Calculated properties

Task: estimate the PET-MAD-S 1.6 (machine-learned potential) result for Si5C3 (Cm).
Answer: ΔH_f 0.36 eV atom⁻¹

Task: estimate the GGA-PBEsol result for a substitutional Pb impurity at the Ga site (Pb_Ga) in GaAlAsBi (R3m) (site fraction 1/7).
Answer: ΔE_sub 1.30 eV